When an arsenic atom occupying a nitrogen lattice site complexed with a manganese atom occupying a gallium lattice site in α-gallium(III) nitride (charge +2, spin 1, about C3v symmetry, nucleus: Ga with 4 N at 1.91 to 2.01 Å, 2.91 Å from the atom with the most spin, mean of 3 alike) is calculated with PBEsol on HSE06 geometries (remark: the isotropic part lacks core polarization), the ⁶⁹Ga isotropic hyperfine coupling is 31.3 MHz and the Ga-69 dipolar hyperfine constant A_dip (A∥ = A_iso + 2A_dip) is 2.91 MHz.